Simulation summary

When Sb on the Sn site (SbSn) in SnFe<sub>3</sub>C in Pm-3m, No. 221 (1 in 8) is calculated with r2SCAN, the density of states within about 0.4 eV of the Fermi level is 0.776 states/eV per atom.
When a neutral Ni-on-Ti antisite (site 2 of 2) in Ti3Rh2NiGaAl2 in Amm2 (27-atom cell) is calculated with r2SCAN+rVV10, the density of states within about 0.4 eV of the Fermi level is 0.582 states/eV per atom.
We ran PBEsol on Nb on the Hf site (NbHf) (13-fold site) in Zn<sub>2</sub>CoHf<sub>6</sub> in P-62m, No. 189 (5.56% Nb) and found that its density of states within about 0.4 eV of the Fermi level is 1.078 states/eV per atom.
We ran HSE03 on a neutral Cu vacancy in Au4Cu in C2/m (30-atom cell) and found that its density of states within about 0.4 eV of the Fermi level is 0.243 states/eV per atom.
We ran HISS+SOC on Cd on the Sb site (CdSb) (9-fold site) in Ti<sub>2</sub>SiSb<sub>3</sub> in P-4m2, No. 115 (1 in 12) and found that its density of states within about 0.4 eV of the Fermi level is 0.307 states/eV per atom.
When Br substituting for Te in Zr6VTe2 in P-62m (16.7% Br) is calculated with HSE06, the density of states within about 0.4 eV of the Fermi level is 0.620 states/eV per atom.
When a neutral O vacancy (VO) (next to 1 Ru) in Ru<sub>2</sub>Ba<sub>3</sub>LiO<sub>9</sub> in P-3m1, No. 164 (30-atom cell) is calculated with HSE06 (remark: doubtful: the cells may be in different spin or electronic states, so their differences needn't come from the stated change), the density of states within about 0.4 eV of the Fermi level is 0.316 states/eV per atom.
We ran r2SCAN on fcc NpH<sub>2</sub> (remark: not the ground state) and found that its density of states within about 0.4 eV of the Fermi level is 0.926 states/eV per atom, its spin polarisation near the Fermi level is 65.74 % and its largest spin moment on one atom is 3.014 μB.
When Bi on the Te site (BiTe) (site 6 of 7) in W<sub>2</sub>Nb<sub>2</sub>SeTe<sub>7</sub> in P3m1, No. 156 (1 in 21) is calculated with rMS-RPBEl, the density of states within about 0.4 eV of the Fermi level is 0.511 states/eV per atom.
When S on the Se site (SSe) in BiLa<sub>3</sub>Se<sub>2</sub> in P-3m1, No. 164 (1 in 8) is calculated with r2SCAN, the density of states within about 0.4 eV of the Fermi level is 0.491 states/eV per atom.
We ran WC on Sc on the Nb site (ScNb) in D022 Al<sub>3</sub>Nb (20% Sc) and found that its density of states within about 0.4 eV of the Fermi level is 0.296 states/eV per atom.
When a neutral Hf vacancy (VHf) in AlAuHf in P6<sub>3</sub>/mmc, No. 194 (36-atom cell) is calculated with BEEF-vdW, the density of states within about 0.4 eV of the Fermi level is 0.567 states/eV per atom.
When a neutral Hf vacancy in B33 HfPt in Cmcm (24-atom cell) is calculated with PBEsol, the density of states within about 0.4 eV of the Fermi level is 0.558 states/eV per atom.
We ran HISS on Ti<sub>4</sub>Hf<sub>3</sub>N<sub>7</sub> in R3m, No. 160 and found that its density of states within about 0.4 eV of the Fermi level is 0.300 states/eV per atom.
We ran r2SCAN-L on a neutral Hf vacancy (VHf) (next to 6 Te) in ZrHfSe<sub>2</sub>Te<sub>2</sub> in P3m1, No. 156 (48-atom cell) (remark: doubtful: the cell, or its vacuum, may be too small for this result) and found that its density of states within about 0.4 eV of the Fermi level is 0.267 states/eV per atom.
We ran PBEsol on Ge on the Al site (GeAl) in AlPdMgBa in R3m, No. 160 (1 in 8) and found that its density of states within about 0.4 eV of the Fermi level is 0.737 states/eV per atom.
When Ta on the vanadium site (Ta<sub>V</sub>) in 1T-VTe<sub>2</sub> in P-3m1, No. 164 (1 in 9) is calculated with vdW-DF2, the density of states within about 0.4 eV of the Fermi level is 0.775 states/eV per atom, the spin polarisation near the Fermi level is 60.14 % and the largest spin moment on one atom is 1.525 μB.
When a neutral B interstitial (B<sub>i</sub>) in Ti<sub>4</sub>BTe<sub>2</sub> in I4/m, No. 87 (28-atom cell) is calculated with r2SCAN, the density of states within about 0.4 eV of the Fermi level is 0.655 states/eV per atom.
When Zr on the Y site (ZrY) (14-fold site) in In<sub>2</sub>NiY<sub>6</sub> in P-62m, No. 189 (1 in 18) is calculated with rev-vdW-DF2, the density of states within about 0.4 eV of the Fermi level is 1.309 states/eV per atom.
When a neutral Ta-on-Pd antisite (site 4 of 4) in TaPd9Sb2 in P4/mmm (24-atom cell) is calculated with HSE06, the density of states within about 0.4 eV of the Fermi level is 0.382 states/eV per atom.
When IrBa in R-3m, No. 166 is calculated with PBEsol, the density of states within about 0.4 eV of the Fermi level is 1.106 states/eV per atom and the largest spin moment on one atom is 0.122 μB.
When Cu on the Ru site (CuRu) in B2 RuSi (1 in 16) is calculated with r2SCAN, the density of states within about 0.4 eV of the Fermi level is 0.205 states/eV per atom.
When Ti on the Sc site (TiSc) in SnSc<sub>2</sub>As in R-3m, No. 166 (1 in 14) is calculated with optB88-vdW, the density of states within about 0.4 eV of the Fermi level is 0.440 states/eV per atom.
We ran AM05 on TiZrN in Pmmn, No. 59 and found that its density of states within about 0.4 eV of the Fermi level is 0.712 states/eV per atom.